Simulation summary

monoclinic GeSiN2O in Cc, monoclinic by GGA-PBEsol -> volume per atom 13.0 Å³ per atom
monoclinic Ti6MoWC2N2 in C2, monoclinic by PET-MAD-S 1.6 (machine-learned potential) -> formation energy from the elements -0.97 eV atom⁻¹
trigonal GaAlNP(11-20) in P3m1, trigonal, 7.0 Å film by HSE06 hybrid DFT -> conduction band minimum below the vacuum level 3.41 eV
tetragonal HfSiO in P4/nmm, tetragonal, nitrogen-for-oxygen substitution (N_O), 1 in 8 by GGA-PBE -> N(E) within ~0.4 eV of EF 0.151 states/eV per atom
rhombohedral AgBiS2(11-20) in R-3m, rhombohedral, 8.1 Å film by PBE0@PBE -> calculated minimum direct band gap 2.400 eV
trigonal Ti3CN2 in P-3m1, trigonal, neutral carbon on the nitrogen site (C_N), 24-atom cell by GGA-PBEsol -> N(E) within ~0.4 eV of EF 0.341 states/eV per atom
trigonal Cd2SeTe(11-20) in P3m1, trigonal, 4.4 Å film by TPSS -> conduction band minimum below the vacuum level 3.37 eV
monoclinic TaWCN in Cm, monoclinic by GGA-PBEsol -> N(E) within ~0.4 eV of EF 0.107 states/eV per atom, energy relative to the composition-weighted average of TaWN2 and TaWC2 in their Pmm2 forms -179.4 meV atom⁻¹